DFT results

When Cu substituting for Ti in A15 Ti3Ir (Pm-3n) (1 in 24) is calculated with HSE06 hybrid DFT, the average DOS within approximately ±0.4 eV of the Fermi level is 0.782 states/eV per atom.

We ran DFT-LDA on HfSiTe (P4/nmm, #129) and found that its average DOS within approximately ±0.4 eV of the Fermi level is 0.209 states/eV per atom.

We ran DFT (PBEsol) on an arsenic atom occupying an oxygen lattice site (As_O) (next to 1 Cu) in a sheet of Sn₃CuO₄ (12.5% As doping) and found that its average DOS within approximately ±0.4 eV of the Fermi level is 0.390 states/eV per atom.

When Pb substituting for Hf in HfTa2NbC4 (R3m) (1 in 4) is calculated with WC, the average DOS within approximately ±0.4 eV of the Fermi level is 0.327 states/eV per atom.